Crystal  Space group  Theory  Mean atomic volume [A^3/atom]
SnGeTe4  I-4  PBEsol+D3  32.7